Simulation summary

Within r²SCAN, a Ge_C^0 center (site 3 of 3) in orthorhombic Si6C5Ge [Pmm2] (48-atom supercell) is found to have a D(E) averaged from about 0.4 eV below to about 0.4 eV above EF of 0.071 states/eV per atom. Within MACE-MPA-0 (machine-learned potential), cubic Al4MgZnO8 [F-43m] is found to have a bulk elastic modulus of 192 GPa. Within PET-MAD-S 1.6 (machine-learned potential), a V_Te^0 center (site 3 of 3) in monoclinic SnGe2Te3 [Cm] (24-atom cell, chemical potentials of the pure elements) is found to have a defect formation enthalpy ΔHf of 2.08 eV. monoclinic Zr4Nb2C3N3 [Pm] was studied in GGA-PBEsol, where its D(E) averaged from about 0.4 eV below to about 0.4 eV above EF equals 0.286 states/eV per atom. B1 LiF (001) (t_film = 22.0 Å) was studied in GGA-PBE, where its ionisation energy equals 7.48 eV. As measured, LiF (Fm-3m) has an ionisation energy of 12 eV (approximate value, top of F 2p valence band). Within GGA-PBEsol, MnP-type NiSi (100) (t_film = 5.1 Å) is found to have a D(E) averaged from about 0.2 eV below to about 0.2 eV above EF of 0.744 states/eV per atom. Within r²SCAN, a Ge_Al center (next to 10 Al and 2 Mo) in monoclinic MoAl5 [C2/c] (substituted fraction x = 1/30) is found to have a substitution energy E_sub of 0.91 eV. Within HSEsol, rhombohedral HgZnSeTe (11-20) [R3m] (t_film = 6.5 Å) is found to have an ionisation energy of 5.90 eV.